Simulation summary

Task: estimate the DFT-r2SCAN result for christelite (Cu2Zn3(SO4)2(OH)6·4H2O).
Answer: stiffness coefficient c11 91.4 GPa, stiffness coefficient c12 35.7 GPa, stiffness coefficient c13 18.4 GPa, stiffness coefficient c22 85.0 GPa, stiffness coefficient c23 29.7 GPa and stiffness coefficient c33 61.5 GPa

Q: What does r2SCAN+rVV10 give for Mo2CrTe4Se2 in No. 160?
A: The absolute local spin moment on Cr including SOC is 2.47 μ_B.

Task: estimate the DFT-r2SCAN result for Hg2LiK3F9 in No. 164.
Answer: Hg local moment 0.17 μ_B

Task: estimate the r2SCAN+rVV10 result for C13H10BrNO in P-1.
Answer: V/N 10.0 Å3/atom

Q: What does DFT-r2SCAN give for Y6As3P2S in No. 12?
A: The ε_1 at 633 nm is 9.7 and the imaginary part of the dielectric function at 633 nm is 7.3.

Q: What does r2SCAN+rVV10 shifted to the HSE06 gap give for Cs3Ge2Br3Cl4 in No. 44?
A: The refractive index extrapolated to infinite wavelength is 2.12, the high-frequency relative permittivity is 4.50, the n(589 nm) is 2.32, the long-wavelength birefringence is 0.429, the birefringence at a wavelength of 589 nm is 0.584 and the photon energy at which the direct absorption coefficient reaches 1 μm⁻¹ is 1.76 eV.

Q: What does DFT-HSE06 give for CaMo3O13P3 in No. 11?
A: The largest sphere-integrated Mo moment magnitude is 1.70 μ_B.

Q: What does DFT-HSE06 give for Zn2NaKP2 in No. 164?
A: The calculated bandgap is 1.79 eV.

Q: What does r2SCAN+rVV10 give for Np2LiRb3Se6 in No. 12?
A: The nearest-neighbour Np–Se distance is 2.84 Å, the nearest-neighbour Li–Se distance is 2.93 Å and the nearest-neighbour Rb–Se distance is 3.37 Å.

Task: estimate the DFT-r2SCAN result for WScB2 in No. 13.
Answer: ħω_p 3.34 eV, RMS Fermi velocity 3.94 ×10⁵ m/s, resistivity–mean free path product (ρλ) 18.9 ×10⁻¹⁶ Ω m², ħω_p,min 3.18 eV, ω_p,max 3.43 eV and figure of merit ρλ along the optimal transport axis 17.1 ×10⁻¹⁶ Ω m²

Q: What does DFT-r2SCAN give for Y2IrCu3Ge4 in P-4m2?
A: The reflectivity (450 nm) is 53 %, the reflectivity (550 nm) is 50 %, the reflectivity (633 nm) is 54 % and the reflectivity (650 nm) is 55 %.

Q: What does DFT-r2SCAN give for Pt7In in Fm-3m?
A: The zz component of the In electric-field-gradient tensor in its principal axis system is 0.00 ×10²¹ V/m².